Calculated properties

| Compound | System | Functional | Remark | Result |
|---|---|---|---|---|
| otherwise hydrogen-covered silicon (001)-(2×1) surface with SB steps in the rebonded configuration | reaction PCl3(g) → PCl2* + Cl* (dissociative adsorption) at two neighbouring rebonded atoms at a step's foot (bare Si and bare Si), in-plane supercell area 4.73 nm² | HSE06-D3(BJ)//r2SCAN+rVV10 | not checked against measurements | binding energy before reaction (negative if bound) -1.70 eV; product energy referenced to the separated reactants -3.62 eV |
| alpha-cristobalite SiO2 (101) surface, single silanol coverage 4.9 /nm² | reaction O-Hf(OiPr)3* + H2O → O-Hf(OH)(OiPr)2* + iPrOH (co-reactant's ligand exchange; following O-H* + Hf(OiPr)4 → O-Hf(OiPr)3* + iPrOH; the grafted Hf is bonded to one O and one OH of the surface), in-plane supercell area 1.63 nm² | r2SCAN+rVV10 | not checked against measurements; the reference surface relaxed to a lower form | binding energy before reaction (negative if bound) -0.90 eV; energy of reaction between isolated reactants and isolated products 0.17 eV; E(adsorbed products) − E(separated reactants), before desorption -0.72 eV; energy required to desorb the gaseous product 0.89 eV |